DFT results

Crystal, Symmetry, Case, Functional, Remark, Result
fcc Sb, "Fm-3m, #225", -, PBE, -, density of states within about 0.2 eV of the Fermi energy 0.694 states/eV per atom; mean magnitude of the group velocity on the Fermi surface 13.95 10⁵ m/s
ordered Cd0.2Hg0.8Se0.2Te0.8, "R-3m, #166", -, PBEsol, -, formation energy from the elements -0.10 eV/atom
ordered Hf0.5Zr0.5FeSi, "P-62m, #189", with the lattice vectors of HfZrRe2Si2, PBE, -, density of states within about 0.4 eV of the Fermi energy 0.673 states/eV per atom; spin polarization near EF 10.55 %; largest atomic spin magnetic moment 1.210 μ_B
Ge2Au2Te5, P-3m1, -, PET-OMat-S (machine-learned potential), doubtful: it includes the strain energy of another functional's geometry, formation energy from the elements -0.07 eV/atom